Computed values

Within GGA-PBEsol, AuAg<sub>3</sub>O<sub>2</sub> in #166 (at 7.5 GPa) is found to have a lattice constant a of 5.840 Å, a lattice constant c of 9.464 Å, a density of 9.849 g/cm³, a mean distance to the nearest neighbour of 2.015 Å and a mean distance from the Au site to its 2 nearest neighbours of 1.971 Å.